Simulation summary

- gas-phase oxidative addition Ir(MeCp) + CH3OH → IrH(CH3O)(MeCp): transition-state theory with Eckart tunneling on ωB97M-V//ωB97X-D3(BJ) (remark: this method missed its lab check on rates; needs a change of spin, so may be far slower; overstated, as the saddle lies below the reactants; may be far slower at low pressure; strong spin-orbit coupling is left out) log10 of the reaction probability per collision (100 °C, singlet path, high-pressure limit) 0.0, log10 of the reaction probability per collision (200 °C, singlet path, high-pressure limit) -0.2, log10 of the reaction probability per collision (300 °C, singlet path, high-pressure limit) -0.8, log10 of the reaction probability per collision (400 °C, singlet path, high-pressure limit) -1.5